DFT results

crystal & symmetry & method & mean atomic volume [Å³/atom] \\
\hline
Hg$_{4}$BClF$_{3}$ & #1 & r2SCAN+rVV10 & 20.8 \\
Ca$_{2}$Mg(BO$_{3}$)$_{2}$ & #12 & DFT (r2SCAN) & 10.3 \\